First-principles data

Crystal, System, Functional, Remark, Result
the reaction cyclo[CH2CH2CH2CH2CH2]* → cyclo[CH2CH2CH2CH2CH]* + H* on Al/Rh-terminated RhAl(110), -, rev-vdW-DF2, not checked against measurements, reaction energy with each species adsorbed separately 0.40 eV
bare Cu(111), "reaction Ru(EtCp)(NC4H4) → Ru(EtCp)* + NC4H4* (Ru(EtCp)(NC4H4) = (ethylcyclopentadienyl)(pyrrolyl)ruthenium), 0.88 nm² cell", rev-vdW-DF2//r2SCAN+rVV10, not checked against measurements, "reaction energy before product desorption, relative to the separated reactants -0.68 eV"
Mo(NH)Cl* dissociation to MoCl* + NH* on β-Mo2N(001) (Mo/N termination), -, r2SCAN+rVV10//rev-vdW-DF2, this method puts whole depositions too far uphill, reaction energy with each species adsorbed separately 0.67 eV
process Al(Me-amd)(CH3)2_ad → Al(Me-amd)(CH3)_ad + CH3_ad on the Al/Co-terminated CoAl(110) slab, "Me-amd: N,N'-dimethylacetamidinate", RPBE//rev-vdW-DF2, this method puts whole depositions too far uphill; a bond is so stretched that an adsorbate may be little more than its pieces, reaction energy with each species adsorbed separately -0.47 eV
"hydroxylated m-HfO2(-111), OH_t = 2.3 nm⁻² and OH_br = 2.3 nm⁻² (t = terminal, br = bridging)", "reaction O-H* + O-HfCl3* → (O)2HfCl2* + HCl (later ligand exchange; following O-H* + HfCl4 → O-HfCl3* + HCl; the grafted Hf is bonded to two O and one OH of the surface), 1.31 nm² supercell", ωB97M-V//r2SCAN+rVV10, not checked against measurements, reaction energy to the separated products 2.19 eV; energy of reaction to the adsorbed products (desorption not included) 1.62 eV; energy of desorption of the gaseous product 0.57 eV
"methylated amorphous SiO2 (a model of SiOCH), with 2.8 Si-CH3 and 1.4 OH per nm²", "reaction [C4H7O2]* + Ru(EtCp)2 → EtCp* + [C4H7O2]Ru(EtCp) (Ru(EtCp)2 = bis(ethylcyclopentadienyl)ruthenium) at a full inhibitor layer of butanoic acid (bound by nPrCOOH + OH* → C4H7O2* + H2O; 0.7 per nm²), 1.45 nm² cell", optB88-vdW//r2SCAN+rVV10, not checked against measurements; one patch of a glass that a learned potential made; the slab may have a lower form, ΔE_rxn (separated reactants → separated products) 2.71 eV
the reaction CH3CCHN(CH3)CH3* → CH3CCN(CH3)CH3* + H* on Al/Ni-terminated NiAl(110), -, optB88-vdW//rev-vdW-DF2, not checked against measurements, reaction energy with each species adsorbed separately 0.12 eV
reaction NH2* + NH* → NH3* + N* on N-terminated ε-TaN(10-11), -, r2SCAN+rVV10//rev-vdW-DF2, not checked against measurements, reaction energy with each species adsorbed separately 1.27 eV
dissociation of adsorbed SiH3Cl into adsorbed SiH3 and Cl on the Co/Si-terminated CoSi(100) surface, -, rev-vdW-DF2, not checked against measurements, reaction energy with each species adsorbed separately -0.06 eV
Cl/Ge(111), "reaction SiH3(g) + Cl* → SiH3Cl(g) (abstraction by a radical) at a surface Ge atom, 1.25 nm² supercell", HSE06-D3(BJ)//r2SCAN+rVV10 with a ωB97M-V cluster correction, not checked against measurements; its electronic state is in doubt, "reaction energy to the adsorbed product state, referenced to the separated reactants, before desorption -1.55 eV; energy of desorption of the gaseous product 0.37 eV"
elementary step cyclo[C(CHCH3)CHCHCHCH]* + O* -> cyclo[C(CHCH2)CHCHCHCH]* + OH* on the Ir(111) surface, -, r2SCAN+rVV10//rev-vdW-DF2, not checked against measurements, reaction energy with each species adsorbed separately 0.13 eV
the reaction SiH3Cl* → SiH3* + Cl* on Si-terminated ZrSi2(021) (axes c < a < b), -, rev-vdW-DF2, not checked against measurements, reaction energy with each species adsorbed separately -1.56 eV
reaction tmm* → CH2C(CH)CH2* + H* on Ru(10-11), tmm: trimethylenemethane, optB88-vdW//rev-vdW-DF2, not checked against measurements, reaction energy with each species adsorbed separately -0.04 eV
amorphous Si3N4 (4.3 NH2 and 4.3 NH per nm²) with WF6 chemisorbed at a surface N-H site as N-WF5* after loss of HF, "reaction WF5* + H2 → WHF4* + HF, surface cell area 1.16 nm²", r2SCAN+rVV10, not checked against measurements; its edge-sharing tetrahedra may be unusually reactive; one patch of a glass that a learned potential made; the precursor's own reaction is doubtful; the slab has a lower form, "ΔE_rxn (separated reactants → separated products) 1.58 eV; ΔE_rxn (separated reactants → separated products, surface annealed) 1.43 eV"
the reaction Al(CH3)3I* → Al(CH3)2I* + CH3* on Al-terminated θ-CuAl2(001), -, rev-vdW-DF2, this method puts whole depositions too far uphill, reaction energy with each species adsorbed separately -0.51 eV
pristine amorphous Al2O3, "reaction aniline → NHPh* + H* (by N-H scission), surface cell area 1.11 nm²", rev-vdW-DF2//r2SCAN+rVV10, not checked against measurements; one patch of a glass that a learned potential made, "reaction energy before product desorption, relative to the separated reactants -1.56 eV"